Calculations on a (001)-oriented slab of Ti3Ni (t ≈ 8 Å, outermost Ni atoms replaced with Fe) with r2SCAN yield an electron work function of 4.2 eV.

Calculations on hexagonal PrAgPb in P6_3mc, no. 186 with MS1 (remark: not the ground state) yield a volume of 27 Å3/atom.